DFT results

Task: estimate the r2SCAN result for Ga2MgY (P4/mmm).
Answer: bulk modulus 66 GPa

Task: estimate the r2SCAN result for In2Pt2RhZnZr3 (Amm2).
Answer: colour CIELAB (L*) 78, colour CIELAB (a*) -1, colour CIELAB (b*) 0.00 and colour CIELAB (C*) 1

Task: estimate the r2SCAN result for Ge3Pa (Pm-3m).
Answer: interband ε2 (0.5 eV) 70, interband ε2 (0.75 eV) 29, interband ε2 (1 eV) 17, interband ε2 (1.25 eV) 18, interband ε2 (1.5 eV) 22 and interband ε2 (2 eV) 21

Q: What does r2SCAN give for Ni3Sc2 (Immm)?
A: The resistivity times mean free path along worst axis is 15.4 ×10⁻¹⁶ Ω m².

Task: estimate the r2SCAN result for CoLaMg (P-62m).
Answer: calculated band gap 0.00 eV

Task: estimate the r2SCAN result for NiPdY4 (C2/c).
Answer: mean Bader charge (Y) 1.21 e, mean Bader charge (Ni) -2.26 e and mean Bader charge (Pd) -2.59 e

Q: What does r2SCAN give for AlAu6Mg2 (P42/mnm)?
A: The interband ε2 (0.5 eV) is 146, the interband ε2 (0.75 eV) is 87, the interband ε2 (1 eV) is 65, the interband ε2 (1.25 eV) is 42, the interband ε2 (1.5 eV) is 28 and the interband ε2 (2 eV) is 12.

Q: What does r2SCAN give for Co2Fe3Rh (P4/mmm)?
A: The shear modulus is 104 GPa, the Young's modulus is 266 GPa, the Poisson ratio is 0.28, the density is 8.87 g/cm³, the hydrostatic bulk modulus is 202 GPa and the universal anisotropy index is 0.59.